First-principles data

[PBEsol] GaB3N2P2 in Cm: mean Ga–neighbor distance (2 nearest neighbors) = 1.962 Å